Computed values

| Formula | Symmetry | Case | Theory | Remark | Result |
|---|---|---|---|---|---|
| Mg | R-3m | point defect V_Mg[0] (site 2 of 2), 27-atom cell, from the pure elements | MACE-MPA-0 (machine-learned potential) | - | formation enthalpy 0.8 eV |
| In5As4Sb | I-4m2 | - | MACE-MPA-0 (machine-learned potential) | - | min. optical phonon freq. at Γ (imag. as negative) 39.55 cm^-1 |
| wurtzite InN | - | (10-10) slab, 6.1 Å film | LDA | - | specific surface energy 1.4 J/m² |
| AlB5N6 | P31m | - | PBE | - | cell parameter a 4.615 angstrom; c lattice constant 4.326 angstrom |
| indium gallium arsenide (InGaAs2) | P3m1 | (11-20) slab, 6.2 Å film | PBEsol | - | electron affinity 4.5 eV |
| vanadium chromium hydride (VCrH) | Cm | (010) slab, 7.2 Å film | LDA | doubtful | work function 4.2 eV |
| calcium lead oxide (Ca2PbO4) | Pbam | (010) slab, 4.9 Å film | r2SCAN | - | mean nearest-neighbour (NN) spacing 2.181 angstrom; slab thickness between the outermost nuclei 3.652 angstrom; min. internuclear distance 2.128 angstrom |
| HfTi2N3 | Immm | - | PET-MAD-S 1.6 (machine-learned potential) | - | isotropic shear modulus μ (Hill approximation) 141.3 GPa; Young's modulus (Voigt–Reuss–Hill average) 353.7 GPa; highest phonon frequency at q = 0 for the cell used in the calculation 563.9 cm^-1; mixing energy relative to HfN and TiN in the Fm-3m structure 9.882 meV atom⁻¹; Poisson's ratio ν_H in the Hill approximation 0.252; aggregate compressional wave velocity V_P 7.083 km s⁻¹ |
| lithium zirconium molybdenum oxide (Li2ZrMoO6) | R-3 | (11-20) slab, 5.1 Å film | vdW-DF2 | doubtful: it includes the strain energy of another functional's geometry | specific surface energy 0.4 J/m² |
| BiSrS2F | - | two-dimensional (2D) nanosheet | PBEsol | - | electron affinity 4.4 eV |
| magnesium oxide (MgO2) | Pa-3 | point defect Cl_O, 6.25% Cl | PBE | - | net magnetic moment of the simulation cell (spin only) 1 Bohr magnetons; largest local magnetic moment (spin contribution) 0.545 Bohr magnetons |
| AlIn3P4 | P-43m | - | CHGNet 0.3.0 (machine-learned potential) | - | isotropic shear modulus μ (Hill approximation) 7.67 GPa; Young's modulus (Voigt–Reuss–Hill average) 21.70 GPa; mixing energy relative to InP and AlP in the F-43m structure -13.14 meV atom⁻¹; Poisson's ratio ν_H in the Hill approximation 0.414; estimated Vickers hardness (empirical correlation) 1.158 GPa; aggregate compressional wave velocity V_P 3.538 km s⁻¹ |